First-principles data

| crystal | symmetry | system | theory | remark | result |
|---|---|---|---|---|---|
| interstitial H in amorphous In-Ga-Zn oxide (In:Ga:Zn = 1:3:2) | - | 168-atom sample no. 2, Fermi level at the conduction band minimum, against ½H2 | DD-PBE0 | a learned potential made the glass; not checked against measurements; includes a lasting rearrangement of the glass | lowest formation energy over all sites for a hydroxyl next to two trapped electrons at charge -1 -0.20 eV |
| IGZO (InGaZnO₄) | P2/m | Si_Ga–Oᵢ pair, Ga and Zn ordered in rows, charge 0, spin 1/2, about C1 symmetry, nucleus: Si with 5 O at 1.70 to 1.74 Å, part of the defect, 1.7 Å from the atom with the most spin | HSE06 | this charge is never the stable one; the isotropic part lacks core polarization | Fermi-contact hyperfine coupling a for silicon-29 32.7 MHz; axial component b of the ²⁹Si hyperfine tensor (A∥ = a + 2b) 0.66 MHz |
| gas-phase reaction SeH(OH) → Se + H2O | - | - | transition-state theory on ωB97M-V//PBE0-D3(BJ) | not checked against measurements; the products need a change of spin | log10 k_uni (s⁻¹) in the high-pressure limit at 200 °C -6.8; log10 k_uni (s⁻¹) in the high-pressure limit at 300 °C -3.3; log10 k_uni (s⁻¹) in the high-pressure limit at 400 °C -0.8 |
| A-lanthanum(III) oxide | - | V_La–V_O pair, most favourable atomic arrangement for each defect charge | DD-r2SCAN | the supercell may bias an open shell's anisotropy; not checked against measurements | dE_f/dε_∥ ((001) biaxial strain, tension positive, charge state -2, EF = E_VBM) -90 meV/%; rate of change of the formation energy with uniaxial-stress tensile strain along [100], q = -2, Fermi energy at the valence band edge, lowest value over orientations -22 meV/%; upper limit over orientations of the formation energy vs. tensile strain slope, uniaxial stress along [100], charge -2, Fermi energy at the valence band edge -8 meV/% |
| initially bare Ir(111), after adsorbing 11.8 Br per nm² | - | 0.76 nm² cell | r2SCAN+rVV10 | a rebuilt layer, which a real surface needn't reach | ⟨q_Bader⟩, added Br, CN_Ir = 2 -0.22 e; average Br–Ir bond length of added Br bonded to 2 Ir 2.541 Å |
| a-In–Ga–Zn–O with cation ratio In:Ga:Zn = 1:1:2 | - | Zn atom (bonded to 4 O; 2.88 Å from the defect) at interstitial H (charge -1; as a hydroxyl; nearest metals Zn at 2.5 Å, Zn at 2.5 Å, Zn at 2.6 Å, Ga at 2.7 Å and In at 2.8 Å) | r²SCAN | such values missed their lab check; a learned potential made the glass; metals trap two of the electrons, and in HSE06 such forms are almost never as stable as charge +1; includes a lasting rearrangement of the glass | ⁶⁷Zn quadrupolar coupling constant C_Q -27.4 MHz; quadrupole asymmetry parameter η 0.79 |
| 4H-silicon carbide | - | B_C–Fᵢ pair, most favourable atomic arrangement for each defect charge | HSE06 | not checked against measurements | defect level E(+1/0) − Ev, hydrostatic strain with ΔV/V₀ = -1.5% 0.600 eV; defect level E(+1/0) − Ev, hydrostatic strain with ΔV/V₀ = +1.5% 0.567 eV; defect level E(+1/0) − Ev, (001) biaxial strain of -2% 0.521 eV; thermodynamic transition level (+1/0) relative to the valence band maximum, uniaxial stress along [100] giving -1% strain, energetically preferred orientation 0.540 eV; thermodynamic transition level (+1/0) relative to the valence band maximum, uniaxial stress along [100] giving +1% strain, energetically preferred orientation 0.574 eV |
| the fcc Rh(111) / C40 TaSi2(0001) junction | - | listed from the bottom up, matched at 3:1 surface cells, strained by up to 1.3%, close-packed rows parallel | r²SCAN | an idealized interface | net Bader charge per unit area of the lower Rh -6.7 e/nm²; net Bader charge per area σ_Bader of the upper TaSi₂ 6.7 e/nm² |
| Al(CH3CH(CH2)CH3)(CH3O) adsorbed on Al-terminated Al3Ta(110) | - | - | rev-vdW-DF2 | - | total net Bader charge summed over the adsorbate atoms -0.30 e; work function shift on adsorption at 1 adsorbate per 1.4 nm² -0.46 eV; maximum harmonic vibrational wavenumber of the adsorbate 3024 cm^-1 |
| gallium(III) phosphide (GaP) | - | V_P–Hᵢ pair, most favourable atomic arrangement for each defect charge | HSE06 | not checked against measurements | ΔEf (q = 0) at a hydrostatic volume change ΔV/V0 = -1.5% -107 meV; ΔEf (q = 0) at a hydrostatic volume change ΔV/V0 = +1.5% 93 meV; change in defect formation energy at -2% biaxial strain in the (001) plane, most favorable orientation, charge state 0 -540 meV; change in defect formation energy at +2% biaxial strain in the (001) plane, most favorable orientation, charge state 0 -32 meV; change in defect formation energy at -1% strain under uniaxial stress along [110] for charge state 0, most favorable orientation -141 meV; change in defect formation energy at +1% strain under uniaxial stress along [110] for charge state 0, most favorable orientation -10 meV |
| polar orthorhombic (Pca21) ZrO2 with La on 6.25% of the cation sites and Ta on 6.25% of the cation sites | - | (001) film at -2% biaxial strain, one quasi-random Zr28La2Ta2O64 cell, single domain, axis 1 the long one and 3 along the polarization as counted from fluorite | r2SCAN+rVV10 | not checked against measurements | elastic modulus C11 416 GPa; elastic modulus C22 387 GPa; elastic modulus C33 386 GPa; elastic modulus C23 149 GPa; elastic modulus C13 138 GPa; elastic modulus C12 189 GPa |
| pristine NiSi(010) in the Pnma setting with b as the smallest lattice parameter | - | surface Si atom (bonded to 4 Ni and Si, and to Ru of the adsorbate; 0.1 Å above the adsorbate-free surface's top heavy atom) beside reacted RuCp2 (rearranged), coverage = 0.89/nm2 | r2SCAN on r2SCAN+rVV10 geometries | the thin slab distorts; the surface is metastable, as it has a lower form; other products may be lower | Bader effective charge of silicon in the ground state 0.38 e; Bader atomic charge q(Si) in the core-hole final state, hole charge counted -0.34 e |